First-principles data

| formula | symmetry | case | functional | remark | result |
|---|---|---|---|---|---|
| tetragonal IrO2 | P4_2/mnm | Cr dissolved, rich limits from the elemental reference phases or the onset of spontaneous vacancy formation, neglecting secondary compound phases | PBEsol on r2SCAN geometries | not checked against measurements | activation energy for interstitial diffusion at equilibrium under Ir-rich conditions, referenced to the most stable site 4.95 eV; activation energy for interstitial diffusion at equilibrium under O-rich conditions, referenced to the most stable site 7.60 eV |
| hexagonal Ti5Si3 | P6_3/mcm | Os dissolved, rich limits from the elemental reference phases or the onset of spontaneous vacancy formation, neglecting secondary compound phases | r2SCAN | not checked against measurements; a lower, disordered structure isn't counted; this route is in doubt | activation energy for interstitial diffusion at equilibrium under Ti-rich conditions, referenced to the most stable site 2.28 eV; activation energy for interstitial diffusion at equilibrium under Si-rich conditions, referenced to the most stable site 3.06 eV |